Calculated properties

Compound, Symmetry, System, Method, Remark, Electron affinity χ [eV]
GeSeTe, P21/m, "sheet, 1 layer", optPBE-vdW, -, 4.47
K2TeBr4I2, C2/m, "(001) surface, 12.9 Å film", vdW-DF-cx, -, 3.89
Bi2OS2, "C2/m, No. 12", "two-dimensional structure, number of layers: 1", LDA, -, 3.66
MgSnBi2, I-42d, "(110) surface, 9.5 Å film", HSEsol, -, 4.12
ordered Si0.5Sn0.5 (100) surface, "Pmna, No. 53", "film thickness: 6.3 Å, termination: H", r2SCAN+rVV10, -, 3.55
wolframite nickel tungstate (010) surface, -, d_slab = 16.9 Å, PBEsol, not the ground state, 6.80
strontium selenite (100) surface, "Pnma, No. 62", d_slab = 6.2 Å, vdW-DF-cx, -, 0.47
GaAl2As3 (11-20) surface, "P3m1, No. 156", d_slab = 4.0 Å, PBEsol+D3(BJ), -, 3.74